formula	symmetry	system	method	remark	result
tetragonal In6PdCa	P4/mmm, #123	-	PET-OMAD-S (machine-learned potential)	without LO-TO splitting	highest phonon wavenumber at q = 0 (without LO–TO splitting) 186 cm-1
TiNiCo6	P4/mmm	P4/mmm order with 67% unlike pairs	N12	doubtful: it includes the strain energy of another functional's geometry	ΔE vs. Fm-3m order -10.38 meV per atom
trigonal VNbTaN3	P3m1, #156	-	rev-vdW-DF2	-	mean atomic volume 10.2 Å^3/atom
VWRu2Ni4Si10	C2	-	r2SCAN	-	electronic density of states near the Fermi level (within about 0.4 eV) 0.267 states/eV per atom